Calculated properties

LAK on r2SCAN geometries gives an O atom (bonded to 2 In and 2 Zn; 3.98 Å from the defect) at an O vacancy holding one H (charge -1; as H on metal; the missing O was bonded to 1 In, 2 Ga and 1 Zn; nearest metals Zn at 1.6 Å, In at 2.0 Å, Ga at 2.3 Å, In at 3.2 Å and Ga at 3.4 Å) in InGaZnO4 in a low-density amorphous state at 5.24 g/cm³ (remark: such values missed their lab check; a learned potential made the glass; it may ionize in a larger cell; metals trap two of the electrons, and in HSE06 such forms are almost never as stable as charge +1) a nuclear quadrupole coupling constant C_Q of ¹⁷O of 3.05 MHz.